Calculated properties

HSE06 on r²SCAN geometries predicts that a Zn atom (bonded to 4 O at 1.86 to 2.09 Å) in InGaZnO$_{4}$ (amorphous, quench rate = 3 K/ps) (defect-free, quenched sample 2) (remark: such values missed their lab check; a learned potential made the glass) has an electric quadrupole interaction constant C_Q(⁶⁷Zn) of -27.8 MHz.
HSE06 on r²SCAN geometries predicts that a Zn atom (bonded to 5 O; 3.97 Å from the defect) at an O vacancy holding one H (charge +1; as H on metal; the missing O was bonded to 1 Ga and 2 Zn; nearest metals Ga at 1.9 Å, Zn at 2.0 Å, Zn at 2.3 Å, In at 3.0 Å and Ga at 3.4 Å) in a-In–Ga–Zn–O with cation ratio In:Ga:Zn = 5:1:3 (remark: such values missed their lab check; a learned potential made the glass) has an electric quadrupole interaction constant C_Q(⁶⁷Zn) of 19.2 MHz.
r²SCAN predicts that a Zn atom (bonded to 4 O; 2.67 Å from the defect) at interstitial H (charge -1; as a hydroxyl; nearest metals In at 2.6 Å, Zn at 2.7 Å, In at 2.7 Å, In at 2.7 Å and In at 2.8 Å) in amorphous In-Ga-Zn oxide (In:Ga:Zn = 2:1:2) (remark: such values missed their lab check; a learned potential made the glass; it may ionize in a larger cell; metals trap two of the electrons, and in HSE06 such forms are almost never as stable as charge +1; includes a lasting rearrangement of the glass) has an electric quadrupole interaction constant C_Q(⁶⁷Zn) of -27.6 MHz and an electric-field-gradient (EFG) asymmetry η of 0.67.
HSE06 on r²SCAN geometries predicts that a Zn atom (bonded to 4 O; 3.44 Å from the defect) at an O vacancy holding two H (charge 0; as two H on metals; the missing O was bonded to 1 In, 1 Ga and 2 Zn; nearest metals Zn at 1.9 Å, Ga at 1.9 Å, Zn at 2.2 Å, In at 2.8 Å and Ga at 3.4 Å) in a-In–Ga–Zn–O with cation ratio In:Ga:Zn = 3:1:2 (remark: such values missed their lab check; a learned potential made the glass) has an electric quadrupole interaction constant C_Q(⁶⁷Zn) of 18.5 MHz.